Calculated properties

crystal, space group, case, method, third-order anharmonic force in classically sampled thermal configurations as a percent of the harmonic force, four-phonon scattering as a percentage of all scattering of heat-carrying phonons, percentage contribution of tunneling to thermal conductivity
HoTaO4, P2/c, at a temperature of 300 K, r2SCAN, 14, 5, 5